At the HSE06 level, HfTiMoCo in No. 216 shows an electronic density of states near the Fermi level (within about 0.4 eV) of 0.473 states/eV per atom.
According to LDA, a neutral tungsten vacancy defect (site 1 of 2) in Zr3W3N4 in No. 5 (30-atom supercell) has an electronic density of states near the Fermi level (within about 0.4 eV) of 0.385 states/eV per atom.
According to PBEsol, a neutral silver vacancy defect (6-fold site) in Ag5Pb2O6 in No. 162 (26-site supercell, all Δμ = 0 relative to the elemental phases) has an E_form of 0.52 eV.
At the AM05 level, a neutral platinum vacancy defect (site 3 of 4) in Pt9Cu2In in No. 123 (24-site supercell, all Δμ = 0 relative to the elemental phases) (remark: doubtful: it includes the strain energy of another functional's geometry) shows an E_form of 2.19 eV.
At the r²SCAN level, Ru3IrCu2Al6 in P4mm shows an electronic density of states near the Fermi level (within about 0.4 eV) of 0.407 states/eV per atom.
According to r²SCAN, YMoO4 in No. 141 has a magnetic moment per atom of 0.17 μB/atom.
According to HSE06, Ca2Cu4SiAs3 in No. 115 has an electronic density of states near the Fermi level (within about 0.4 eV) of 0.214 states/eV per atom.
At the HSEsol level, a neutral tantalum vacancy defect in Ta2WV3C6 in No. 12 (24-atom supercell) shows an electronic density of states near the Fermi level (within about 0.4 eV) of 0.294 states/eV per atom.
At the HSE06 level, a (100)-oriented AgSn5Sb4 surface in No. 139 (12.0 Å slab) (remark: doubtful: it includes the strain energy of another functional's geometry) shows a surface formation energy of 0.21 J/m².
At the HSE06 level, antimony-site lead in Zr5TaSb2 in No. 15 (1 out of 8) shows an electronic density of states near the Fermi level (within about 0.4 eV) of 0.637 states/eV per atom.
According to MS0, iridium-site platinum in RhIrB2O6 in No. 148 (1 out of 4) has a cell spin magnetic moment of 0.999 Bohr magnetons and a max. atomic spin moment m_s of 0.499 Bohr magnetons.
At the PBEsol level, a film with its surfaces parallel to the (110) planes of Y2CuGa (thickness of about 7 Å, with substitution of the outermost Ga by Al) shows an E_vac − E_F of 3.77 eV.
According to PET-MAD-S 1.6 (machine-learned potential), Sn3Sb2Se6 in No. 162 has a bulk modulus of 41 GPa.
At the PBEsol level, a neutral oxygen vacancy defect (next to 1 Al) in Mg2InAl3O8 in No. 12 (28-atom supercell) shows a calculated largest energy gap near the Fermi level of 2.228 eV and a calculated E_gap (HOMO-LUMO) of 2.228 eV.
At the PBEsol level, neutral palladium on the platinum site (next to 8 Fe and 4 Pt) in Fe5Pt4Pd in No. 12 (30-site supercell, all Δμ = 0 relative to the elemental phases) shows an E_form of 0.31 eV.
According to GAM, LaAt3 in No. 63 (remark: doubtful) has a mean high-frequency relative permittivity of 7.044 and a n_avg (long-wavelength limit, mean over directions) of 2.654.